Simulation summary

| Crystal | Symmetry | Method | Formation energy from the elements [eV/atom] |
|---|---|---|---|
| tetragonal Sr2CrOsO6 | I4/m | DFT-PBE | -2.11 |